In2TeSe2 (No. 109), start: r²SCAN by derived from G₀W₀@r2SCAN -> calculated G0W0 bandgap mismatch relative to a target of 2.3 eV 0.37 eV
InGaS2 (P21/m), start: r²SCAN by derived from G₀W₀@r2SCAN -> calculated G0W0 bandgap mismatch relative to a target of 2.3 eV 0.24 eV
WOBr4 (No. 79), start: r²SCAN by derived from G₀W₀@r2SCAN -> calculated G0W0 bandgap mismatch relative to a target of 2.3 eV 0.10 eV